Compound & System & Functional & Remark & Initial-state O 1s binding-energy shift (relative to its element's mean in the defect-free film) [eV] & Initial-state O 1s binding-energy shift (relative to the same atom without the defect) [eV] \\
\hline
amorphous InGaZnO$_4$ & O atom (bonded to 1 In, 1 Ga and 1 Zn; 2.80 Å from the defect) at an O vacancy holding two H (charge 0; as two H on metals; the missing O was bonded to 3 In and 1 Ga; nearest metals Ga at 1.7 Å, In at 2.1 Å, In at 2.3 Å, In at 2.6 Å and Zn at 3.4 Å) & r2SCAN & not checked against measurements; a learned potential made the glass; with the core hole its sign may differ & -0.22 & 0.12 \\